Computed values

G₀W₀@r2SCAN predicts that rhombohedral ZrNb2C2 (R-3m) has a lifetime of electrons at 2 eV by G0W0 of 7.4 fs, an inelastic mean free path of electrons at 2 eV by G0W0 of 4.1 nm, an inelastic mean free path of electrons at 5 eV by G0W0 of 0.8 nm, a lifetime of holes at 2 eV by G0W0 of 6.9 fs and an inelastic mean free path of holes at 2 eV by G0W0 of 2.1 nm.

G₀W₀@r2SCAN predicts that tetragonal BaCo2N2 (I4/mcm) has a lifetime of electrons at 2 eV by G0W0 of 5.6 fs, an inelastic mean free path of electrons at 2 eV by G0W0 of 1.9 nm, an inelastic mean free path of electrons at 5 eV by G0W0 of 0.9 nm, a lifetime of holes at 2 eV by G0W0 of 4.5 fs and an inelastic mean free path of holes at 2 eV by G0W0 of 0.6 nm.